Calculated properties

Calculations on the N_O–N_O center in tetragonal rutile SnO₂ (charge +1, spin 1/2, about C1 symmetry, nucleus: Sn with 5 O at 2.05 to 2.10 Å and 1 N at 2.17 Å, 2.95 Å from the atom with the most spin) with DD-PBE0 on HSE06 geometries (remark: this charge is never the stable one; the isotropic part lacks core polarization) yield an isotropic ¹¹⁹Sn hyperfine coupling constant A_iso of -448 MHz and an anisotropic part (A∥ − a)/2 of the ¹¹⁹Sn hyperfine interaction of -25.3 MHz.